Simulation summary

| Crystal | Space group | System | Theory | Remark | Result | measured |
|---|---|---|---|---|---|---|
| rhombohedral Sn7Si3 | R3m | - | SevenNet-l3i5 (machine-learned potential) | - | bulk modulus B0 42 GPa | - |
| tetragonal SrSnO3 | I4/mcm | - | DFT-r2SCAN | doubtful: it includes the strain energy of another functional's geometry | energy per atom referenced to the Pm-3m structure -27.20 meV atom⁻¹ | - |
| HfTi2SiO8 | C2/m | -1% biaxial strain in the (001) plane | DFT-PBE | - | atomic volume 10.3 A^3/atom | - |
| HfSSe | P-3m1 | - | r²SCAN+D3(BJ) | - | lattice constant a 3.681 angstrom; c-axis length 12.07 angstrom; volumetric mass density 6.791 g cm⁻³; mean nearest-neighbor separation 2.598 angstrom | a = 3.682 Å (CdI2 type) |
| cubic MgO | Fm-3m | uniaxial strain ε = -1.5% along [110] | DFT-PBE | - | me* 0.34 m_e | - |
| rhombohedral Fe2Co2Ni | R3m | +1.5% [11-20] uniaxial strain, lateral dimensions fixed | SevenNet-l3i5 (machine-learned potential) | - | ΔE vs. the undeformed cell 2.625 meV atom⁻¹; uniaxial stress σ (positive in tension) 4.865 GPa | - |
| monoclinic W3Nb | P2/m | - | PET-OMAD-S (machine-learned potential) | - | ΔHf -0.03 eV per atom | - |
| monoclinic RhCoCuNi | Cm | - | AM05 | doubtful: it includes the strain energy of another functional's geometry | energy difference ΔE with respect to the Pmm2 arrangement having 50% dissimilar-atom pairs -18.65 meV atom⁻¹ | - |